formula, space group, case, theory, remark, result
amorphous In-Ga-Zn oxide (In:Ga:Zn = 1:4:1), -, "O atom (bonded to 3 In; 2.68 Å from the defect) at interstitial H (charge -1; as H on metal; nearest metals In at 1.7 Å, Ga at 2.6 Å, In at 2.7 Å, Ga at 2.8 Å and Zn at 2.8 Å)", r²SCAN, "such values missed their lab check; a learned potential made the glass; usually not the lowest form at this charge; the sign means little, as η is near 1", ¹⁷O quadrupole coupling C_Q (eQV_zz/h) 3.03 MHz; EFG asymmetry parameter η 0.96
SnF4(001), -, "reaction Sn* + F* + CH3SH(g) → Sn(SCH3)* + HF(g) at a top Sn atom (originally bonded to 6 F), 1.65 nm² cell", RPBE//r2SCAN+rVV10, not checked against measurements, reaction energy ΔE for taking up the ligand -0.18 eV
NMe3 adsorbed on bare monoclinic HfO2(-111), -, "coverage 0.76 per nm², intact", ωB97M-V//r2SCAN+rVV10, -, adsorption energy (negative if bound) -1.60 eV
surface reaction SiH₃Cl* → SiH₃* + Cl* over CoSi(100) (Co/Si termination) at a Me-amd coverage of 3.2 per nm², -, "1.56 nm² cell, Me-amd: N,N'-dimethylacetamidinate", harmonic transition-state theory on r2SCAN+rVV10//rev-vdW-DF2, "the same calculation in rev-vdW-DF2 missed its lab check on clean surfaces' barriers; the surface itself rearranges; the layer rearranges into a higher form than its reference, and a lower one may exist; it may split as it lands; the layer has a lower arrangement that the search missed; the slab's lower magnetic state isn't used", lg(k_fwd/s⁻¹) at 200 °C 6.5; lg(k_fwd/s⁻¹) at 300 °C 7.6; lg(k_fwd/s⁻¹) at 400 °C 8.4
"gallium zinc oxide (amorphous, 2 Ga per 1 Zn)", -, "Zn atom (bonded to 4 O; 3.40 Å from the defect) at interstitial H (charge -1; as H on metal; nearest metals Ga at 1.6 Å, Zn at 1.8 Å, Ga at 3.0 Å, Ga at 3.1 Å and Ga at 3.2 Å)", r²SCAN, such values missed their lab check; a learned potential made the glass; usually not the lowest form at this charge; includes a lasting rearrangement of the glass, ⁶⁷Zn NMR quadrupolar coupling parameter C_Q -34.9 MHz; EFG asymmetry parameter η 0.41
β-gallium oxide, -, "Be incorporated on the Ga sublattice, tetrahedral Ga site, charge +1, no free-carrier scattering, 1e20 defects/cm³", r2SCAN + T-matrix and Boltzmann transport, this method missed its lab check on dopants that give free carriers; the defect's scattering is probably a little low; the longest shear waves are probably too slow, mean inverse phonon lifetime at 1 THz from defect-induced force-constant changes alone 1.2 ns⁻¹
wurtzite-type Al₀.₇₅Sc₀.₂₅N with magnesium substituted on 4.17% and silicon on 4.17% of the cation sites, -, "stress-free, one quasi-random Al32Sc12Si2Mg2N48 cell, uniform polarization reversal through the layered hexagonal structure", r²SCAN, the same calculation in r2SCAN+rVV10 missed its lab check; real films switch at far lower fields, "theoretical intrinsic coercivity from the steepest slope of the polarization-reversal path, forward 18.4 MV/cm; backward intrinsic coercive field (maximum-slope estimate from the switching path) 17.9 MV/cm"
Nb in place of one Al atom 4.1 Å below the Al/Co-terminated CoAl(110) surface, -, -, r2SCAN+rVV10 on rescaled rev-vdW-DF2 geometries, the same calculation in rev-vdW-DF2 missed its lab check on pure metals; the slab may have a lower magnetic state, "substitutional formation energy E_form (Nb supplied by solid niobium, Al removed to solid aluminum) 1.16 eV"
clean Al(111) single-crystal surface, -, "ordered monolayer of the phosphonic acid C4H11O3P (R-PO(OH)2 → RPO3H* + ½ H2, R = butyl)", rev-vdW-DF2, "not checked against measurements; a thicker slab binds a little more weakly; a small difference, which magnifies errors", grafting energy per additional molecule between grafting densities of 3.63 and 4.15 nm⁻² (negative = favourable) -2.9 eV; grafting energy per additional molecule between grafting densities of 4.15 and 4.84 nm⁻² (negative = favourable) -2.1 eV
C-type dysprosium oxide, -, "Pd incorporated on the Dy sublattice, on the 8a site with 6 O neighbours at a mean 2.28 Å, with the pure elements as reservoirs", r2SCAN with HSE06 band edges, the guest's 4f shell is frozen; not checked against measurements, formation energy with the Fermi level at midgap 9.26 eV; stable charge state q at midgap E_F -1 e
wurtzite aluminum nitride, P6₃mc, "Si–Ge complex (Si_Al–Ge_Al), charge 0, atom: Ge with 3 N at 2.00 to 2.02 Å, part of the defect", PBEsol ΔSCF on r2SCAN geometries, such values missed their lab check, Ge 2p binding energy minus that of germanium substituting for aluminum in charge state +1 -2.10 eV
OH-terminated amorphous InGaZnO₄ (6.9 OH nm⁻²), -, "band of the antisymmetric Si-O stretch of O bonded to C and Si (mixed with the O-C stretch of CH2 bonded to C and O; skeletal bend at Si bonded to four O; one mode per cell) at the reacting site after the step O-H* + Si(OEt)4 → O-Si(OEt)3* + EtOH, 1.2 nm² cell", GGA-PBEsol, "not checked against measurements; one small patch, and a learned potential made the glass; the product may have lower forms", IR intensity per cell from the dynamic dipole normal to the surface 0.0 km/mol
Ti3/Pt(111), -, -, r2SCAN+rVV10, "this method missed its lab check; reactions weren't searched for, so a lower one may exist", energy of the surface-bond-breaking configuration relative to the lowest-energy intact configuration -2.62 eV
"HF-mediated scission, with H₃O⁺ present, of the Ge-Ge σ bond in Ge(GeH₃)₃-GeH₃ in water (cluster model of germanium)", -, "3 further explicit waters, etchant at 1 mol/L, its parts already together, dissociative path", ωB97M-V/SMD//B3LYP-D4, this method missed its lab check, "ΔG_RC relative to isolated reactants (T = 25 °C) 30.0 kJ mol⁻¹; Gibbs energy of the first transition state relative to the separated reactants (Ge-Ge breaks and 2 H transfers, 25 °C) 172.7 kJ/mol; G_INT − ΣG(isolated reactants) at 25 °C for the bond-broken intermediate with the vacated site unoccupied 118.5 kJ mol⁻¹; Gibbs free energy of TS2 (Ge–F bond formation and 2 H transfers) relative to the separated reactants at 25 °C 119.8 kJ mol⁻¹; Gibbs free energy of the product complex relative to the separated reactants at 25 °C 34.7 kJ mol⁻¹"
bixbyite indium oxide, -, "Os incorporated on the In sublattice, charge +3, spin 1, on the In site with 6 O at a mean 2.19 Å, about C2 symmetry, nucleus: Os with 6 O at 1.85 to 2.08 Å, part of the defect and with the most spin", HSE06, "transition-metal guests' couplings missed their lab check; the orbital term is left out, and may be large; the isotropic part lacks core polarization; in a test radical the isotropic part was over 25% off the all-electron value", axial part b of the ¹⁸⁹Os hyperfine interaction (A∥ = a_iso + 2b) 27.0 MHz
monoclinic BiSbTe₃, P2/m, "Y incorporated on the Sb sublattice, an ordered alloy", r2SCAN+rVV10, -, "Q_Bader(Y), q = 0 1.82 e"